| crystal | system | theory | remark | E_seg vs. the same defect in bulk Si (negative = bound) [eV] |
|---|---|---|---|---|
| diffusion of the interstitial H along the Σ7 (321)[-111] symmetric tilt grain boundary in diamond-cubic Si | charge 0 | DD-PBE0 | not checked against measurements | -0.96 |